Calculated properties

GaAs(110) slab with each top Ga terminated by a single OH and each top As by a single H, Si atom (in Cl5Si2; bonded to 2 Cl and Si, and to O of the surface) of the adsorbed product of the step O-H* + Si2Cl6 → O-Si(SiCl3)Cl2* + HCl (SiCl3 = trichlorosilyl), adsorbed at a surface density of 0.74 × 10¹⁴ per cm² / r2SCAN+rVV10 (remark: the surface is metastable, as it has a lower form; the product may have lower forms) / shortest Si–Cl bond length 2.05 Å / largest bond length d(Si–Cl) 2.07 Å / bonded Si–Si distance 2.34 Å / length of the Si-O bond to the substrate 1.58 Å / height relative to the topmost heavy atom of the surface before adsorption 1.5 Å
bare (10-10) facet of hexagonal wurtzite ZnO, Si atom (in Cl2Si; bonded to 2 Cl, and to 2 O of the surface) of the adsorbed product of the step SiCl3* → SiCl2* + Cl* (earlier: Si2Cl6 dissociates at its bond to SiCl3; SiCl3 = trichlorosilyl), adsorbed at a surface density of 0.75 × 10¹⁴ per cm² / r2SCAN+rVV10 (remark: the product may have lower forms) / shortest Si–Cl bond length 2.06 Å / largest bond length d(Si–Cl) 2.09 Å / shortest Si(adsorbate)–O(surface) bond length 1.58 Å / longest adsorbate–surface Si–O bond 1.63 Å / height relative to the topmost heavy atom of the surface before adsorption 1.2 Å